[RPBE] fluorite-type AuGa2 (remark: not checked against measurements): squared Drude plasma energy = 54.1 eV²
[DFT-r2SCAN] CrB-type scandium monosilicide in Cmcm, orthorhombic (remark: not checked against measurements): squared Drude plasma energy (along a) = 5.50 eV², squared Drude plasma energy (along b) = 8.55 eV², squared Drude plasma energy (along c) = 34.3 eV²
[RPBE] tetragonal LuNi2Ge2 in I4/mmm, tetragonal (remark: not checked against measurements): squared Drude plasma energy (along a) = 18.0 eV², squared Drude plasma energy (along c) = 31.7 eV²
[DFT-r2SCAN] D022 Al3Hf, Al3Ti-type structure (remark: not checked against measurements): squared Drude plasma energy (along a) = 26.5 eV², squared Drude plasma energy (along c) = 22.5 eV²
[r2SCAN + SOC] Ru2NbAl in Fm-3m (remark: not checked against measurements; it has a gap in HSE06, so may be no metal): squared Drude plasma energy = 0.740 eV²
[DFT-PBEsol] fluorite-type cobalt disilicide in Fm-3m, cubic (remark: not checked against measurements): squared Drude plasma energy = 41.8 eV²
[r2SCAN + SOC] niobium tin carbide MAX phase (remark: not checked against measurements): squared Drude plasma energy (along a) = 36.2 eV², squared Drude plasma energy (along c) = 16.7 eV²
[DFT-PBEsol] body-centered cubic niobium metal (remark: not checked against measurements): squared Drude plasma energy = 88.7 eV²
[DFT-r2SCAN] cubic dirhodium phosphide in Fm-3m, cubic (remark: not checked against measurements): squared Drude plasma energy = 46.9 eV²
[r2SCAN + SOC] Zr4Al3 in P6/mmm (remark: not checked against measurements): squared Drude plasma energy (along a) = 10.9 eV², squared Drude plasma energy (along c) = 24.7 eV²
[DFT-PBEsol] half-Heusler MgAuSn (remark: not checked against measurements): squared Drude plasma energy = 44.0 eV²